formula	case	functional	remark	result
reaction AlH3(N(CH3)3)* → AlH3* + N(CH3)3* on Mo(110) precovered with 10.7 F per nm²	simulation cell of 1.12 nm² in the surface plane	RPBE//rev-vdW-DF2	the layer rearranges into a higher form than its reference, and a lower one may exist; an adsorbed state may be short-lived; it may split as it lands; the layer has a lower arrangement that the search missed; the barrier may be too high, as the path starts above the reactants' lowest state; only an estimate, as no saddle converged	activation energy from the adsorbed reactant 1.81 eV
an isolated pair of neutral Na and S atoms	lowest electronic state found, classical scattering by the repulsive part of the potential, S striking Na at rest, by laboratory energy	scalar-relativistic r2SCAN	not checked against measurements	nuclear stopping cross-section Sn(E) at E = 239 eV 285 eV Å²; nuclear stopping cross-section Sn(E) at E = 718 eV 474 eV Å²; nuclear stopping cross-section Sn(E) at E = 2395 eV 724 eV Å²; nuclear stopping cross-section Sn(E) at E = 7184 eV 857 eV Å²
gaseous SnMe3(tBu)	name: (tert-butyl)trimethyltin	ωB97X-D3(BJ)	-	Hirshfeld partial charge on tin 0.49 e; stockholder (Hirshfeld) charge on each methyl ligand -0.13 e; Hirshfeld charge on the tert-butyl group -0.10 e
an antiparallel bilayer of PtSe2 in AbC AcB stacking	sites lettered from the bottom, anions in capitals, doped by two symmetric gates, carriers at 300 K, atoms held fixed	rev-vdW-DF2	not checked against measurements; rough if the carriers fill a light pocket	Fermi energy minus valence-band-edge energy at a sheet hole density of 3×10¹³ cm⁻² 12 meV; Fermi energy minus valence-band-edge energy at a sheet hole density of 1×10¹³ cm⁻² 47 meV; Fermi energy minus valence-band-edge energy at a sheet hole density of 0.3×10¹³ cm⁻² 80 meV; Fermi level position with respect to the CBM for 0.3×10¹³ electrons/cm² -48 meV; Fermi level position with respect to the CBM for 1×10¹³ electrons/cm² -10 meV; Fermi level position with respect to the CBM for 3×10¹³ electrons/cm² 39 meV